AlGaN2 [R3m], -0.8% biaxial strain in the (0001) plane
functional: r2SCAN
calculated smallest direct gap: 3.113 eV